Hg2Sn2STe2Se [Pm] by DFT-r2SCAN (remark: doubtful: it includes the strain energy of another functional's geometry) → ΔH_f -0.19 eV atom⁻¹
ZnPt2ScBa [I-4m2] by r2SCAN+SOC → ΔH_f -0.89 eV atom⁻¹